First-principles data

- La3Mg2Cu4 in C2/m: r²SCAN modulus of elasticity in shear 15.8 GPa, E-modulus 42.9 GPa, Poisson's ratio ν 0.36, calculated density 5.83 g cm⁻³, bulk modulus under hydrostatic loading 47.2 GPa, elastic anisotropy index Aᵁ 1.4
- C15H10BF2NO in P-1: r2SCAN+rVV10 modulus of elasticity in shear 5.8 GPa, E-modulus 15.3 GPa, Poisson's ratio ν 0.32, calculated density 1.64 g cm⁻³, bulk modulus under hydrostatic loading 13.7 GPa, elastic anisotropy index Aᵁ 4.5
- MgCd2O3 in Cmc21: r²SCAN modulus of elasticity in shear 25.5 GPa, E-modulus 71.0 GPa, Poisson's ratio ν 0.39, calculated density 5.64 g cm⁻³, bulk modulus under hydrostatic loading 109 GPa, elastic anisotropy index Aᵁ 0.21
- CaSc2Ga3 in P4/mmm: r²SCAN modulus of elasticity in shear 32.9 GPa, E-modulus 84.4 GPa, Poisson's ratio ν 0.28, calculated density 4.62 g cm⁻³, bulk modulus under hydrostatic loading 64.7 GPa, elastic anisotropy index Aᵁ 3.4
- Ca3GaAlSi2 in Imm2: r²SCAN modulus of elasticity in shear 40.5 GPa, E-modulus 97.3 GPa, Poisson's ratio ν 0.20, calculated density 2.70 g cm⁻³, bulk modulus under hydrostatic loading 53.0 GPa, elastic anisotropy index Aᵁ 0.26
- NbIr in P2_1/m: r²SCAN modulus of elasticity in shear 92.0 GPa, E-modulus 246 GPa, Poisson's ratio ν 0.34, calculated density 14.7 g cm⁻³, bulk modulus under hydrostatic loading 248 GPa, elastic anisotropy index Aᵁ 1.6; vs lab value: NbIr (L1_0, P4/mmm): Young's modulus 268 GPa, density 15.2 g/cm³; NbIr (CuAu type, P4/mmm): bulk modulus 301 GPa
- Ba3Pd2 in R-3: r²SCAN modulus of elasticity in shear 10.4 GPa, E-modulus 26.7 GPa, Poisson's ratio ν 0.29, calculated density 5.81 g cm⁻³, bulk modulus under hydrostatic loading 20.3 GPa, elastic anisotropy index Aᵁ 0.22
- CsNi2S3 in P-3m1: r²SCAN modulus of elasticity in shear 18.3 GPa, E-modulus 46.8 GPa, Poisson's ratio ν 0.28, calculated density 4.17 g cm⁻³, bulk modulus under hydrostatic loading 31.1 GPa, elastic anisotropy index Aᵁ 2.3